First-principles data

With a collision-limit estimate on ωB97M-V//PBE0-D3(BJ), we obtain for the gas-phase reaction MoO2Cl2(PMe3) → MoO2Cl2 + PMe3 (remark: not checked against measurements) a log10 of an upper bound on the high-pressure rate constant in s⁻¹ at 200 °C of 7.9, a log10 of an upper bound on the high-pressure rate constant in s⁻¹ at 300 °C of 9.7 and a log10 of an upper bound on the high-pressure rate constant in s⁻¹ at 400 °C of 11.0.

Calculations on an O atom (bonded to 4 Zn; 3.89 Å from the defect) at an O vacancy (charge 0; the missing O was bonded to 2 In and 2 Zn; nearest metals In at 1.7 Å, Zn at 2.3 Å, In at 2.5 Å, Zn at 2.6 Å and Zn at 3.1 Å) in amorphous ternary oxide containing indium and zinc in a mole ratio of 1 to 3 with LAK on r2SCAN geometries (remark: such values missed their lab check; a learned potential made the glass; it may ionize in a larger cell; includes a lasting rearrangement of the glass; the sign means little, as η is near 1) yield a ¹⁷O QCC (C_Q) of 1.75 MHz.

Calculations on SiF2 adspecies on the Si termination of Mo3Si(110) with r2SCAN+rVV10//rev-vdW-DF2 (remark: the same calculation in rev-vdW-DF2 missed its lab check) yield an energy of adsorption (negative = exothermic) of -2.31 eV and a formation energy relative to HF(g), SiH4(g) and H2(g) of -3.16 eV.

With LAK ΔSCF on r2SCAN geometries, we obtain for an O atom (neighbours Ga at 1.96 Å (which has 5 O), In at 2.19 Å (6 O), In at 2.19 Å (5 O), In at 2.32 Å (7 O); 3.99 Å from the defect) at an O vacancy holding one H (charge -1; as H on metal; the missing O was bonded to 3 In and 1 Zn; nearest metals Ga at 1.7 Å, In at 1.7 Å, In at 2.5 Å, In at 2.9 Å and Zn at 3.2 Å) in amorphous In-Ga-Zn oxide (In:Ga:Zn = 4:1:1) (remark: not checked against measurements; a learned potential made the glass; metals trap two of the electrons, and in HSE06 such forms are almost never as stable as charge +1; without the cell's charged background, about 0.2 eV higher per unit of positive charge) an O 1s XPS binding energy shift vs. the mean over O atoms in the defect-free film of -0.46 eV.

Calculations on gaseous MgH(OMe) (name: hydrido(methoxo)magnesium) with ωB97M-V without VV10//ωB97X-D3(BJ) (remark: not checked against measurements) yield an orientationally averaged static electronic polarizability of 6.75 Å^3.

With r2SCAN+rVV10, we obtain for the etch step (*O)3Si(OH) + HF(g) + H2O(g) → (*O)2SiF(OH) + *OH + H2O(g) (HF breaking the Si-O back bond, with H2O as the proton's relay) on hydroxylated α-cristobalite SiO2(101) surface with a single-silanol density of 4.9 OH/nm² (lateral cell area of 1.63 nm²) (remark: this method missed its lab check on barriers) an activation barrier relative to the adsorbed state of 1.08 eV, an energy of the TS referenced to the separated reactants of -0.28 eV and a transition-state energy relative to the adsorbed products of 0.31 eV.

With ωB97M-V//PBE0-D3(BJ), we obtain for the gas-phase reaction Ti(N(CH3)2)3Cp → Ti(N(CH3)2)2Cp + N(CH3)2 (remark: not checked against measurements; unsure, as CCSD(T) disagrees) a ΔH_rxn at 298 K of 254.1 kJ/mol.

With RPBE on r2SCAN+rVV10 geometries, we obtain for a shorted capacitor of wurtzite Al0.67Sc0.33N (0001) on Ti-ended TiN(111) and under Al(111) (8 cation planes thick, ordered alloy with zigzag chains of the rarer cation, rock-salt TiN and fcc Al strained to fit the film, abrupt single-domain model, at the bottom electrode) (remark: the same calculation in r2SCAN+rVV10 missed its lab check; the bottom electrode is strained by up to 5.6%; an electrode reconstructed; includes any change in the interface's bonding) a change in electron barrier height on polarisation reversal (pointing away from the electrode minus towards it) of -1.11 eV.

With rev-vdW-DF2, we obtain for one Cr atom on a free-standing trigonal-prismatic (1H) NbS2 monolayer lacking one S atom in the upper face and the S atom directly beneath it (relaxed adsorption geometry) a QTAIM charge of Cr of 0.60 e, a local magnetic moment on the Cr atom from Hirshfeld partitioning of 3.35 μB, a total magnetization of 2.56 μB, a shortest Cr–S distance d_min of 2.31 Å and a shortest Cr–Nb distance d_min of 2.70 Å.

With rev-vdW-DF2//r2SCAN+rVV10, we obtain for the reaction O-H* + SiMe2(nOct)(NMe2) → O-SiMe2(nOct)* + HNMe2 (SiMe2(nOct)(NMe2) = (dimethylamino)dimethyl(octyl)silane) on amorphous Al2O3 with 7.2 OH per nm² (2.22 nm² cell) (remark: r2SCAN+rVV10 missed its lab check on barriers; a lower path may exist; one patch of a glass that a learned potential made; the slab has a lower form) a transition-state energy referenced to the reactants at infinite separation of -0.44 eV.

Calculations on the gas-phase dissociative ionization e⁻ + HfCl(OMe)3 → Hf(OMe)3 + Cl⁺ + 2 e⁻ with B2GP-PLYP-D3(BJ)//ωB97X-D3(BJ) (remark: not checked against measurements) yield a thermodynamic energy threshold E_thr at 0 K of 18.32 eV.

With HSE06 hybrid DFT, we obtain for the F_O substitutional defect in the TiN(001)/m-HfO2(010)/TiN(001) heterostructure (interface 1, m-HfO2 side, 9.9 Å from the electrode's surface plane, site bonded to 3 Hf, 9.4×10¹³ /cm²) (remark: one site in one model; not checked against measurements) a defect formation energy at the electrode Fermi level, referenced to F2 and O2 molecules of 1.09 eV.

With r2SCAN+rVV10, we obtain for the etch step *In + *OH + HCl(g) → *In-Cl + H2O(g) (HCl turning OH into H2O, with its Cl going to In) on amorphous InGaZnO4 with 6.9 OH per nm² (1.16 nm² cell) (remark: one patch of a glass that a learned potential made; the surface is metastable, as it has a lower form) a d_In-Cl (new bond, product) of 2.44 Å.

With RPBE, we obtain for the (431)[-111] Σ13 symmetric tilt GB in CsCl-structured NiAl (remark: not checked against measurements) a work of separation into two free surfaces of 2.23 J/m².

With r2SCAN-D4//ωB97X-D3(BJ), we obtain for the process GaOI(g) + e⁻ → GaI(g) + O⁺(g) + 2e⁻ (remark: not checked against measurements) a thermodynamic energy threshold E_thr at 0 K of 17.11 eV.

Calculations on atomic hydrogen on the bare TiN(100) surface (coverage of 0.86 nm⁻²) with rev-vdW-DF2 yield a closest bonding distance of adsorbate H to surface Ti of 1.77 Å.

With binary-encounter-Bethe (BEB) theory on Hartree-Fock orbitals with an ωB97M-V threshold, we obtain for gaseous GeCl2(SMe2) (name: dichloro(dimethyl sulfide)germanium) (remark: not checked against measurements) a maximum total electron-impact ionization cross section of 18.8 Å² and an electron impact energy at maximum σ_ion of 67 eV.

With TASK, we obtain for a-HfO2/a-InGaZn4O7 interface with a nearby oxygen vacancy (a-InGaZn4O7 side, 0.9 Å from interface 2, local coordination 1 Hf + 1 In + 2 Zn) (remark: one site in one model; the glass itself may hold the carrier; a nearby site is lower; a lower state of another sort isn't counted; not converged with the cell's size; a lower structure may be missing; the same calculation in HSE06 missed its lab check) a (+2/+1) charge transition level above the a-InGaZn4O7 VBM of 0.42 eV.

With DFT (PBEsol), we obtain for polar o-HfO2 with 6.25% of the cations replaced by Ce (Hf30Ce2O64 SQS (one configuration), (001) film, in-plane strain +2% biaxial, single domain, long axis labelled 1, polarization axis labelled 3 with its sense taken from the fluorite parent) (remark: not checked against measurements) an elastic tensor component C44 of 83 GPa, an elastic tensor component C55 of 68 GPa and an elastic tensor component C66 of 103 GPa.

With r2SCAN+rVV10, we obtain for F2(ads) on clean Rh(111) (coverage 1.01 per nm², reacted: split into 2 × F (on Rh), 1 F-F bond opened) (remark: this method missed its lab check) an energy change on reactive adsorption of the gas-phase molecule (negative if exothermic) of -5.72 eV.

With rev-vdW-DF2, we obtain for SiHN(C(CH3)(NCH3))(CH3) adsorbed on Sc/Si-terminated ScSi(010) (axes c < a < b) (remark: this method missed its lab check; the program warned about an electronic state) an E_form using CH4, NH3, SiH4 and H2 gases as references of 2.25 eV.

With r2SCAN meta-GGA, we obtain for a Zn atom (bonded to 5 O; 3.48 Å from the defect) at an O vacancy (charge +2; the missing O was bonded to 2 In and 2 Zn; nearest metals Zn at 1.7 Å, In at 2.6 Å, Ga at 3.0 Å, Zn at 3.1 Å and Zn at 3.2 Å) in amorphous multicomponent oxide with In, Ga and Zn cations in a mole ratio of 1:1:2 (remark: not checked against measurements; a learned potential made the glass; includes a lasting rearrangement of the glass; without the cell's charged background, about 0.2 eV higher per unit of positive charge; with the core hole its sign may differ) a Zn 1s XPS binding energy shift (initial-state approximation) referenced to the mean of all Zn sites in the defect-free film of 0.62 eV and an initial-state ΔBE(Zn 1s) vs. the same atom without the defect of 0.28 eV.

Calculations on the Sb–vacancy pair (Sb(Si)–V(Si)) in diamond cubic silicon (Fd-3m) (charge 0, spin 1/2, about Cs symmetry, nucleus: Si with 4 Si at 2.34 to 2.38 Å, 5.92 Å from the atom with the most spin, mean of 2 alike) with HSE06 hybrid DFT (remark: the ground state is unsure; the isotropic part lacks core polarization) yield an isotropic ²⁹Si hyperfine parameter A_iso of -12.3 MHz and a ²⁹Si anisotropic hyperfine parameter b (with A∥ = a + 2b) of -2.76 MHz.

Calculations on the reaction Hf(OtBu)4 → C16H35HfO4* + H* (by C-H scission; Hf(OtBu)4 = tetrakis(tert-butoxo)hafnium) at a full inhibitor layer of 3-hexyne (bound by hexyne → C6H9* + ½ H2; 2.7 per nm²) on bare Cu(111) (1.48 nm² cell) with r2SCAN+rVV10 (remark: not checked against measurements; the inhibitors move aside, over an unknown barrier) yield a transition-state energy referenced to the reactants at infinite separation of 1.53 eV, an activation energy from the adsorbed state of 2.58 eV, a ΔE_TS, inhibited minus uninhibited surface, each at its best site of 1.87 eV and a ΔE_rxn (separated reactants → adsorbed products) of 0.57 eV.